According to r²SCAN, orthorhombic Al5Mg5Sr2 (space group Pmmm) (remark: metallic, and in good metals electrons carry most of the heat) has a B/G of 1.37, a longitudinal sound velocity vL of 5.92 km/s, a sound velocity vT (shear mode) of 3.60 km/s, an average sound velocity of 3.98 km/s, a TD of 414 K and a minimum lattice contribution to the thermal conductivity of 0.89 W/(m K). At the r²SCAN level, orthorhombic PtK2S2 (space group Immm) shows a B/G of 1.87, a longitudinal sound velocity vL of 3.86 km/s, a sound velocity vT (shear mode) of 2.16 km/s, an average sound velocity of 2.40 km/s, a TD of 247 K and a minimum lattice contribution to the thermal conductivity of 0.54 W/(m K). According to r²SCAN, cubic Co3ScC (space group Pm-3m) (remark: metallic, and in good metals electrons carry most of the heat) has a B/G of 1.90, a longitudinal sound velocity vL of 6.55 km/s, a sound velocity vT (shear mode) of 3.65 km/s, an average sound velocity of 4.06 km/s, a TD of 539 K and a minimum lattice contribution to the thermal conductivity of 1.5 W/(m K). At the r²SCAN level, rhombohedral AlTa3P6O24 (space group R3) shows a B/G of 1.87, a longitudinal sound velocity vL of 6.24 km/s, a sound velocity vT (shear mode) of 3.49 km/s, an average sound velocity of 3.88 km/s, a TD of 482 K and a minimum lattice contribution to the thermal conductivity of 1.3 W/(m K).